DFT results

TaNbWRu intermetallic (space group F-43m), (110)-oriented surface, 6.7 Å thick
functional: r2SCAN
calculated band gap: 0.00 eV

GaAl4N5 (space group I-4), (100) surface, 3.5 Å film
functional: TASK
calculated band gap: 1.74 eV

titanium nickel germanide (TiNi6Ge6) (space group P6/mmm), (10-11)-oriented surface, 7.5 Å thick
functional: PBEsol
calculated band gap: 0.00 eV

scandium selenide (Sc3Se) (space group Cmcm), (001)-oriented surface, 8.5 Å thick
functional: HSE06
calculated band gap: 0.00 eV

RhGaSb (space group F-43m), (110) surface, 8.6 Å film
functional: r2SCAN
calculated band gap: 0.00 eV

yttrium niobium silicide (YNbSi) (space group I4/mmm), (100)-oriented surface, 3.9 Å thick
functional: vdW-DF2
calculated band gap: 0.00 eV

manganese germanide (MnGe2) (space group Fmmm)
functional: PBEsol
calculated band gap: 0.00 eV

Ir5Rh4 (space group Immm), (001) surface, 11.4 Å film
functional: HSE06
calculated band gap: 0.00 eV

TiTaMo2 (space group P4mm), (110) surface, 11.1 Å film
functional: HSE06
calculated band gap: 0.00 eV

strontium scandium silver telluride (SrScAgTe3) (space group P2_1/m)
functional: r2SCAN
calculated band gap: 0.65 eV

Al2BNAs2 (space group Cm)
functional: HSE06
calculated band gap: 0.66 eV

WPt2Ni2 (space group C2/m), (001) surface, 8.6 Å film
functional: HSE06
calculated band gap: 0.00 eV

GaAlFe2La4C2 (space group I4/mmm)
functional: r2SCAN
calculated band gap: 0.00 eV

Fe6GeGa (space group P-6m2)
functional: HSEsol
calculated band gap: 0.00 eV

Au7CuAl2 intermetallic (space group I4/mmm), (100)-oriented surface, 6.2 Å thick
functional: HSE06
calculated band gap: 0.00 eV

Al2PdPt2Zr3Mg (space group Amm2)
functional: optPBE-vdW
calculated band gap: 0.00 eV

zirconium niobium oxide (ZrNbO4) (space group C2/m), (001)-oriented surface, 6.4 Å thick
functional: HSE06
remark: doubtful: a missing or small moment may come from starting with too little spin, or none
calculated band gap: 0.00 eV

cesium magnesium thallium telluride (CsMgTlTe2) (space group C2/m)
functional: HSEsol
calculated band gap: 1.92 eV

tetragonal MoO2
functional: HSE06
calculated band gap: 0.00 eV

sodium oxide (NaO) (space group Cmce), (110)-oriented surface, 10.7 Å thick
functional: HSE06
calculated band gap: 3.19 eV

Sr2Ca3IrPd intermetallic (space group P-1)
functional: HSE06
calculated band gap: 0.00 eV

NaCN (space group Pnma)
functional: DD-r2SCANH
calculated band gap: 11.46 eV

Mg5Rh6Cu intermetallic (space group Immm), (001)-oriented surface, 13.0 Å thick
functional: HSE06
calculated band gap: 0.00 eV

In4GaPAs4 (space group Cm), (010) surface, 6.3 Å film
functional: r2SCAN+rVV10
calculated band gap: 0.67 eV

Ni5SiSe2 (space group I4/mmm), two-dimensional crystal, 1 layer thick
functional: LDA
calculated band gap: 0.00 eV

Rb2K2BeAs2 (space group R-3m), (11-20) surface, 8.5 Å film
functional: HSE06
calculated band gap: 0.69 eV

Ta2W6NbMo intermetallic (space group Amm2)
functional: HSE06
calculated band gap: 0.00 eV

FeCoNi intermetallic (space group Pnma)
functional: HSE06
calculated band gap: 0.00 eV

potassium scandium selenide (KScSe2), (11-20) thin film, ca. 14 Å thick, in the ordered crystal's own setting, outermost K sites occupied by Rb
functional: PBEsol
calculated band gap: 1.37 eV

Sc5S2 (space group C2/c)
functional: vdW-DF3-opt2
calculated band gap: 0.00 eV

HfNb2Sn intermetallic (space group P2_1/m)
functional: SCAN+rVV10
calculated band gap: 0.00 eV

Pd2AgZn6 intermetallic (space group P-62m), (10-10)-oriented surface, 12.8 Å thick
functional: HSE06
calculated band gap: 0.00 eV